* monoclinic zirconia, Si atom occupying a Zr lattice site paired with an O vacancy defect, charge -1, spin 1/2, on the O site with 3 Zr at a mean 2.09 Å, about C1 symmetry, nucleus: Zr with 7 O at 2.04 to 2.29 Å, 3.41 Å from the atom with the most spin: DD-PBE0 on HSE06 geometries (remark: the isotropic part lacks core polarization) axial ⁹¹Zr hyperfine coupling b (A∥ = a + 2b) -1.00 MHz